formula, space group, system, functional, remark, net magnetization [μ_B/atom], measured
paramontroseite VO₂, -, shear strain of +3.6% between the [001] and [100] directions, BEEF-vdW, -, 0.33, -
CsCl-type CoFe, -, +1.2% (110) biaxial strain, r²SCAN, -, 2.42, unstrained CoFe (Pm-3m): saturation moment per atom 2.4 μB (nearly complete atomic order)
Mg2NiO3, Immm, -1.5% uniaxial strain along [100], r²SCAN, -, 0.00, -
TiV₂Mn₃, P4/mmm, with the lattice vectors of TiNb₂Mn₃, optB88-vdW, doubtful, 0.12, -
NbCo2Cu, P4/mmm, on the lattice of NbRh2Cu, r²SCAN, -, 0.52, -
NiSnO3, R-3, -0.75% uniaxial strain along [11-20], r²SCAN, -, 0.40, -
VClBr₃, Pmn2₁, at 4 gigapascals, r2SCAN+rVV10, -, 0.20, -
FeAl, Imma, at 4 GPa, r²SCAN, "doubtful: the cells may differ in a second way, such as a distortion that only some of them made, so their differences needn't come from the stated change", 1.06, -
PtNi₅, P-6m2, +1.5% (0001) biaxial strain, GGA-PBEsol, -, 0.62, -
Cu2WBr6, R-3, -, rVV10, doubtful, 0.22, -
Fe₂Ga₂S₅, P-3m1, "uniaxial strain ∥ [11-20]: +2.4%, transverse dimensions constant", rVV10, not the ground state, 0.81, -
RuAg₄, R-3m, with the lattice vectors of RuPt₄, HISS, doubtful, 0.30, -
Fe5SiAs, P4/mmm, -3% biaxial strain in the (001) plane, LDA, -, 1.20, -
AlNiPt₂, P4/mmm, -, optB86b-vdW, -, 0.14, -
MoMn₂Al, Fm-3m, "-4.5% biaxial strain parallel to (001), zero out-of-plane strain", GGA-PBEsol, -, 0.23, -
rhombohedral perovskite PrNiO₃, -, -, HSE12s, -, 0.60, -